Simulation summary

Ba2IrNZn (No. 123), +2% strain applied along the [110] axis by AM05 → D(E) averaged from about 0.2 eV below to about 0.2 eV above E_F 0.453 states/eV per atom, strain energy per atom 0.815 meV/atom, uniaxial stress σ (positive in tension) 0.549 GPa
AuBaLa2 (No. 99) by r2SCAN+SOC → D(E) averaged from about 0.2 eV below to about 0.2 eV above E_F 1.312 states/eV per atom, average Fermi velocity 2.575 10⁵ m/s
GeTi (No. 198) by LDA → D(E) averaged from about 0.2 eV below to about 0.2 eV above E_F 0.945 states/eV per atom
ZrTiAg2Cu2In2 (P-4m2) by vdW-DF3-opt2 → D(E) averaged from about 0.2 eV below to about 0.2 eV above E_F 0.476 states/eV per atom
KAg2 (Imma), on the lattice of KIn2 by r2SCAN → D(E) averaged from about 0.2 eV below to about 0.2 eV above E_F 0.314 states/eV per atom
AlCoRu (No. 63), (001) biaxial strain, ε = +0.8% by HSE12 → D(E) averaged from about 0.2 eV below to about 0.2 eV above E_F 0.231 states/eV per atom, spin polarisation near the Fermi level -1.21 %, maximum local spin moment 2.340 μB, strain energy per atom 1.863 meV/atom, mean in-plane normal stress in the tension-positive convention 2.892 GPa
BaGeZn (No. 194), (0001) biaxial strain, ε = +1.6% by PBEsol → D(E) averaged from about 0.2 eV below to about 0.2 eV above E_F 0.236 states/eV per atom, strain energy per atom 3.878 meV/atom, mean in-plane normal stress in the tension-positive convention 1.458 GPa
Al6Ba2CuZn (No. 166) by r2SCAN+rVV10+SOC → D(E) averaged from about 0.2 eV below to about 0.2 eV above E_F 0.481 states/eV per atom
GaPdSc (No. 63) by r2SCAN → D(E) averaged from about 0.2 eV below to about 0.2 eV above E_F 0.407 states/eV per atom, ħω_p (directional average) 3.731 eV, orientation-averaged ρλ product 19.48 10⁻¹⁶ Ω m²
Lu2P4ScZr (No. 10) by revTPSS → D(E) averaged from about 0.2 eV below to about 0.2 eV above E_F 0.213 states/eV per atom
Ca2PdZnP2 (P-6m2) by PBEsol → D(E) averaged from about 0.2 eV below to about 0.2 eV above E_F 0.442 states/eV per atom, modulus of rigidity (Hill average) 31.72 GPa, E_Hill 82.29 GPa, elastic stiffness constant C11 142.3 GPa, elastic stiffness constant C12 71.39 GPa, elastic stiffness constant C13 42.16 GPa
RhCu2In (P4/mmm) by r2SCAN → D(E) averaged from about 0.2 eV below to about 0.2 eV above E_F 0.234 states/eV per atom, average Fermi velocity 6.985 10⁵ m/s